We ran r²SCAN ΔSCF on r²SCAN+rVV10 geometries on a surface Al atom (bonded to 6 Ni and 3 Al, and to Cl of the adsorbate; 0.1 Å above the adsorbate-free surface's top heavy atom; one of 4 alike) beside intact adsorbed TiCl4 on clean (110) surface of NiAl (areal coverage of 1.08 per square nanometer) (remark: its lab check passed, but had no case like this; its calibration, in a metal, may not carry over) and found that its core-level Al 2p3/2 binding energy (from the Fermi level, calibrated to one measured line) is 72.83 eV.

When an Al atom (bonded to O and 2 C, and to 3 O of the surface) of intact adsorbed AlMe2(OiPr) on pristine α-Al2O3(0001) (areal coverage of 0.73 per square nanometer) is calculated with r²SCAN ΔSCF on r²SCAN+rVV10 geometries (remark: its lab check passed, but had no case like this; its calibration, in a metal, may not carry over; at best metastable, as a reacted form is lower), the core-level Al 2p3/2 binding energy (from the vacuum level of the adsorbate-free surface, calibrated to one measured line) is 79.93 eV.